| compound | symmetry | case | theory | remark | result |
|---|---|---|---|---|---|
| ZnBiP | I212121 | - | GGA-PBEsol | without LO-TO splitting | highest-frequency Γ mode without LO–TO splitting 331 cm-1 |
| WNi2 | Immm | +1% biaxial strain in the (001) plane | GGA-PBEsol | without LO-TO splitting | highest-frequency Γ mode without LO–TO splitting 272 cm-1 |
| MoSeTe | P3m1 | - | r2SCAN+rVV10 | - | computed VBM–CBM gap 0.00 eV |
| In4P2BiSb | P3m1 | - | PET-OMat-S (machine-learned potential) | - | elastic modulus C$_{44}$ 14.49 GPa; isotropic Poisson ratio (VRH) 0.316; isotropic aggregate V$_{P}$ 3.421 km s⁻¹; polycrystalline transverse sound velocity 1.773 km s⁻¹; θ$_{D}$ from elastic constants 185.8 K |
| ZrHf2SSe5 | P3m1 | at 1.5 GPa | rVV10 | without LO-TO splitting | highest-frequency Γ mode without LO–TO splitting 307 cm-1 |
| Cu$_{3}$In$_{2}$ScO$_{6}$ | C2/m, no. 12 | - | GGA-PBEsol | doubtful | low-frequency dielectric constant 10.8 |
| YAl2 | P6/mmm | +2% biaxial strain in the (0001) plane, other dimensions held | HSE | - | density of states within about 0.2 eV of the Fermi energy 0.344 states/eV per atom; average electron speed at the Fermi level 6.915 10⁵ m/s; mean in-plane stress (negative in compression) 4.081 GPa |
| TiVW | I4mm | - | GGA-PBEsol | without LO-TO splitting | highest-frequency Γ mode without LO–TO splitting 274 cm-1 |